First-principles data

bare Pt(111) surface, ordered monolayer of the phosphonic acid C6H7O3P (R-PO(OH)2 → RPO3* + H2, R = phenyl), coverage 4.28 molecules nm⁻², 2 per surface cell / optB88-vdW on rev-vdW-DF2 geometries (remark: not checked against measurements; noisy by about 0.05 eV) / WF of the uncoated surface 5.99 eV
the transition state of the gas-phase protolysis Ta(CH3)2Cl2I + HI → Ta(CH3)Cl2I2 + CH4, singlet path / ωB97X-D3(BJ) / forming H–C bond length 1.63 Å / BO_Mayer(H–C) of the forming bond 0.19
amorphous Ta2O5 with 4.7 OH per nm², O atom (in C2H3O2; bonded to C; accepting an H bond from O) of reacted acetic acid (split into C2H3O2 (on Ta) and H (on O)), coverage 0.79 per nm² / PBEsol ΔSCF on r²SCAN+rVV10 geometries (remark: not checked against measurements; one small patch, and a learned potential made the glass; the surface is metastable, as it has a lower form; other products may be lower) / O 1s XPS chemical shift referenced to the O atom bonded to C in the free AcOH molecule -1.94 eV
one F atom replacing one O atom in amorphous Ga-Zn oxide (Ga:Zn atomic ratio 1:1), site: O, original bonds: O–Ga 1.80 Å, O–Ga 1.83 Å, O–Zn 1.95 Å / HISS (remark: a learned potential made the glass; not checked against measurements; one site in one model) / Fermi level, counted upwards from the conduction band minimum, at which the ion takes two electrons and parts into a neutral O vacancy and a distant ion (charge +1) -0.17 eV
clean TiN(100) surface, one impact of a neutral 5 eV H atom, normally incident, impact parameters 1.08 Å (N, at the top) and 1.12 Å (Ti, 0.2 Å below the top), 0 K, depth zero at the highest host atom, positive inward, negative outward / r²SCAN molecular dynamics (remark: the total energy wasn't well conserved; one trajectory, not a mean; leaves out the loss to the electrons, which may be larger) / E_kin,slab(t = 13 fs) 0.61 eV / E_kin,slab(t = 15.2 fs) 0.89 eV / E_kin,slab(t = 19.7 fs) 1.01 eV / E_kin,slab(t = 22 fs) 0.87 eV / E_kin,slab(t = 24.3 fs) 0.73 eV / E_kin,slab(t = 28.9 fs) 0.51 eV
OH/H-terminated GaAs(110), with one OH per surface Ga and one H per surface As, reaction O-H* + Ti(NMe2)4 → O-Ti(NMe2)3* + HNMe2 (first ligand exchange), A = 1.35 nm² per surface cell / RPBE//r²SCAN+rVV10 (remark: not checked against measurements) / adsorption energy before reaction, E(adsorbed) − E(separated) 0.54 eV / reaction energy ΔE, separated reactants → separated products -0.30 eV / reaction energy for the lowest-energy site found, between separated reactants and separated products -0.29 eV / reaction energy ΔE, separated reactants → adsorbed products (before desorption) 0.62 eV / ΔE_des of the gaseous product -0.92 eV
reaction of Si(CH₃)(NH₂)₃ with NH₃ to form Si(NH₂)₄ and CH₄ in the gas phase / ωB97M-V//ωB97X-D3(BJ) / Eckart tunnelling factor κ at 100 °C for the highest TS 2.3 / Eckart tunnelling factor κ at 200 °C for the highest TS 1.6 / Eckart tunnelling factor κ at 300 °C for the highest TS 1.4 / Eckart tunnelling factor κ at 400 °C for the highest TS 1.3
Cp ligand loss from Al(CH₃CH(CH₂)CH₃)2(Cp)* to give Al(CH₃CH(CH₂)CH₃)2* and adsorbed Cp on the Al/Ru-terminated (110) surface of RuAl / r²SCAN+rVV10//rev-vdW-DF2 (remark: the same calculation in rev-vdW-DF2 missed its lab check; an adsorbate's ring lies on the surface, and has nearly left its metal; the slab's lower magnetic state isn't used) / forward activation barrier from the adsorbed reactant 0.45 eV
rutile TiO2 with 1 Mg for Ti and 2 Sb for Ti in 16 formula units, lowest arrangement found, stress-free, space group P1, the ideal rutile cell's axes a ≤ b / GGA-PBEsol (remark: the same calculation in PBEsol on the r2SCAN+rVV10 structure missed its lab check; the rutile cell can't hold a distortion that may lower it) / ε_∞ along a 6.34 / clamped-ion permittivity along the b axis 6.31 / high-frequency relative permittivity parallel to the c axis 7.63
bare TiC(100), ordered monolayer of the thiol C6H6S (R-SH → RS* + ½ H2, R = phenyl), 3.06 molecules per nm², 2 per cell / rev-vdW-DF2 / mean molecule–substrate bond count 3 per molecule / average S–C bond length (molecule–surface) 1.83 Å / average S–Ti bond length (molecule–surface) 2.54 Å
clean Ru(0001) surface, band of the symmetric Ru-F stretch of F bonded to three Ru (one mode per cell) at the reacting site before the step F* + SiF3* → SiF4 (earlier: SiF4 dissociates at its bond to F), in-plane cell area of 1.0 nm² / GGA-PBEsol / bond length averaged over the stretching bonds 2.235 Å
a-In-Zn-O (cation ratio In:Zn = 1:5), O atom (bonded to 4 Zn; 3.44 Å from the defect) at interstitial H (charge -1; as a hydroxyl; nearest metals Zn at 2.5 Å, Zn at 2.5 Å, Zn at 2.6 Å, Zn at 2.7 Å and In at 2.9 Å) / HSE06 on r²SCAN geometries (remark: such values missed their lab check; a learned potential made the glass; it may ionize in a larger cell; metals trap two of the electrons, and in HSE06 such forms are almost never as stable as charge +1; includes a lasting rearrangement of the glass; the sign means little, as η is near 1) / oxygen-17 quadrupolar coupling C_Q -2.09 MHz
polar orthorhombic (Pca21) ZrO2 with Sc on 6.25% of the cation sites and Mo on 3.12% of the cation sites, stress-free, one quasi-random Zr29Sc2MoO64 cell, uniform polarization reversal with the polar and spacer layers swapping roles / r²SCAN+rVV10 / mean displacement of the anion sublattice relative to the cation sublattice 0.566 Å / effective charge of an anion over its travel -1.97 e
SiH3(NMe2) adsorbed on Ge(111), with one H on each top Ge atom, molecularly adsorbed at 0.80 per nm² / ωB97M-V//r²SCAN+rVV10 (remark: not checked against measurements) / adsorption energy E_ads (negative = exothermic) -0.34 eV
the aqueous cleavage of the Si-Si bond of Si(SiH3)2(OH)-SiH3 (a cluster model of silicon) by water (helped by NH3), 3 further explicit waters, etchant at 1 mol/L, direct path with no adduct / ωB97M-V/SMD//B3LYP-D4 (remark: this method missed its lab check) / gas-phase electronic contribution to ΔG‡ at 25 °C -18.0 kJ/mol / implicit solvation contribution to the free energy barrier at 25 °C 24.2 kJ/mol / ΔZPE term of the free-energy barrier ΔG‡ at 25 °C 1.9 kJ/mol / thermal enthalpy contribution to the Gibbs free energy of activation at 25 °C -2.5 kJ/mol / contribution of the entropy of activation to ΔG‡ at 25 °C (−TΔS‡) 60.3 kJ/mol
beta-gallia, defect pair of a substitutional titanium impurity at the gallium site and the hydrogen interstitial, charge +1, spin 1/2, on the Ga site with 6 O at a mean 2.00 Å, about C1 symmetry, nucleus: Ga with 4 O at 1.83 to 1.87 Å, 3.42 Å from the atom with the most spin / r²SCAN on HSE06 geometries / C_Q(⁶⁹Ga) 15.9 MHz / spin-up minus spin-down electron count in the atom's Voronoi cell 0.002 electrons
hexagonal La2O3 in P-3m1, Al on La's site next to Y on La's site, charge -1, spin 1/2, about Cs symmetry, nucleus: La with 7 O at 2.34 to 2.74 Å, 6.64 Å from the atom with the most spin, mean of 2 alike / HSE (remark: the isotropic part lacks core polarization) / A_iso(¹³⁹La) 14.6 MHz / lanthanum-139 axial hyperfine parameter b (with A∥ = a + 2b) -0.24 MHz
tellurium-doped AlSb (F-43m) with a dopant concentration of 2.7×10²⁰ atoms/cm³ (1.56% of the antimony replaced), ordered neutral dopants, r2SCAN+rVV10 lattice parameters of the pristine host, spin-orbit coupling neglected / TASK on r²SCAN geometries (remark: not checked against measurements) / Fermi velocity relative to that of the undoped band, corrected for supercell zone folding 0.99 / Bloch character of the unfolded band at the Fermi energy 91 % / Te-projected weight of the band at E_F 3.3 % / band weight on replaced host atom (undoped, at FS) 0.9 %
a shorted capacitor of wurtzite Al0.67Sc0.33N (0001) between Pt(111) electrodes, 8 cation planes thick, ordered alloy with zigzag chains of the rarer cation, fcc Pt strained to fit the film, single domain, with 1/3 F added for each outermost cation at its top interface, polarized toward the top interface / r²SCAN+rVV10 (remark: not checked against measurements) / electron barrier shift ΔΦ_e at the upper interface (nonstoichiometric minus stoichiometric) -1.29 eV
1st intermediate of aq. Ga-As cleavage by HF (Ga(OH)₂(H₂O)-AsH₂, cluster model for GaAs), 2 further explicit waters, etchant at 1 mol/L, a path on which the metal first binds the new group; at this point: with the bond whole and a new group other than water on the metal / B3LYP-D4/C-PCM / Ga–As_LG distance (LG: leaving group) 2.419 Å / length of the new Ga-F bond 1.864 Å / angle θ between the newly formed bond and the bond to the leaving group (LG) 115 deg
a-InGaZnO (In:Ga:Zn = 1:1:4), O atom (neighbours Ga at 1.84 Å (which has 4 O), Ga at 1.92 Å (3 O), Zn at 1.98 Å (5 O); 2.86 Å from the defect) at an O vacancy holding one H (charge -1; as H on metal; the missing O was bonded to 1 Ga and 2 Zn; nearest metals Ga at 1.6 Å, Zn at 1.7 Å, Zn at 2.3 Å, Zn at 3.1 Å and Zn at 3.2 Å) / LAK ΔSCF on r²SCAN geometries (remark: not checked against measurements; a learned potential made the glass; metals trap two of the electrons, and in HSE06 such forms are almost never as stable as charge +1; without the cell's charged background, about 0.2 eV higher per unit of positive charge) / ΔE_B(O 1s) with respect to the pristine-film O average -0.04 eV
bixbyite In2O3 in Ia-3, Te on O's site, net spin 1 μB at charge +5 and 0 μB at charge +4 / DD-r²SCAN (remark: one charge is never the lowest (negative U); it has rearranged away from the named sites; an unsure charge correction; such values missed their lab check) / vertical photoluminescence energy for electron capture at charge +5 1.53 eV / vertical photoionisation energy for electron release from charge state +4 3.44 eV
gas-phase dissociative ionization e⁻ + Co(EtCp)F → Co(EtCp) + F⁺ + 2 e⁻ / ωB97M-V//ωB97X-D3(BJ) (remark: not checked against measurements) / thermochemical threshold at 0 K 22.84 eV
dinickel silicide in Pnma, substitutional manganese impurity at the nickel site, most stable of the symmetry-inequivalent sites, chemical-potential limits from the pure elements or the onset of spontaneous vacancies, other compounds neglected / optB86b-vdW on r²SCAN geometries (remark: not checked against measurements) / dissolution energy of Mn from bulk Mn (Ni-rich) 0.70 eV / dissolution energy of Mn from bulk Mn (Si-rich) -0.11 eV